Calculated properties

ZnScZr$_{2}$ (space group P4mm, no. 99) by AM05 → density of states within about 0.2 eV of the Fermi level 1.121 states/eV per atom, mean Fermi velocity 2.017 10⁵ m/s
V$_{6}$RhSi (space group Pm$\bar{3}$, no. 200) by DFT (PBEsol) → density of states within about 0.2 eV of the Fermi level 1.236 states/eV per atom, shear modulus (Hill average) 105.2 GPa, Young's modulus (Hill average) 272.6 GPa, elastic constant C11 385.4 GPa, elastic constant C12 140.7 GPa, elastic constant C44 95.12 GPa
WZnAl2 (space group I4/mmm) by DFT (LDA) → density of states within about 0.2 eV of the Fermi level 0.083 states/eV per atom
LuO$_{2}$ (space group P$\bar{1}$, no. 2), fixed YO$_{2}$ cell by DFT (PBEsol) → density of states within about 0.2 eV of the Fermi level 0.431 states/eV per atom